Computed values

Calculations on an In atom (neighbours O at 2.02, 2.10, 2.11 and 2.12 Å; nearest metal Ga at 3.15 Å; 2.68 Å from the defect) at interstitial H (charge 0; as H on metal; nearest metals Zn at 1.7 Å, In at 2.1 Å, In at 2.7 Å, In at 3.1 Å and Ga at 3.3 Å) in amorphous-phase InGaZnO4 with LAK on r²SCAN geometries (remark: a learned potential made the glass; the structure isn't a minimum in HSE06; the isotropic part lacks core polarization; this form is never the stable one in HSE06) yield an isotropic ¹¹⁵In hyperfine coupling of -94.6 MHz, a principal ¹¹⁵In hyperfine value (smallest in size) of -91.7 MHz, a principal ¹¹⁵In hyperfine value (middle in size) of -93.1 MHz and a principal ¹¹⁵In hyperfine value (largest in size) of -99.1 MHz. Calculations on the reaction [C4H9O3P]H* + RuCp2 → [C4H9O3P]Ru(C5H5)* + CpH (RuCp2 = bis(cyclopentadienyl)ruthenium) at a full inhibitor layer of butylphosphonic acid (bound by BuPO3H2 + OH* → PC4H10O3* + H2O; 3.4 per nm²) on amorphous SiO2 with 4.1 OH per nm² (1.45 nm² cell, gas at 10 Pa) with transition-state theory on rev-vdW-DF2//r²SCAN+rVV10 (remark: not checked against measurements; one patch of a glass that a learned potential made; the slab has a lower form; with estimated vibrations) yield a log10 of the net rate per site in s⁻¹, ignoring competing reactions (150 °C) of -24.9, a log10 of the net rate per site in s⁻¹, ignoring competing reactions (250 °C) of -20.3 and a log10 of the net rate per site in s⁻¹, ignoring competing reactions (350 °C) of -17.1.